Calculated properties

Within PBE+rVV10L, ordered Sc0.6In0.4N (R-3m, #166) is found to have a hole mass (harmonic mean over directions) of 0.413 m_e.
Mo2VReS8 (Pmm2) (-1.2% biaxial strain in the (010) plane) was studied in PBE+D3(BJ), where its volume equals 16.2 Å³/atom.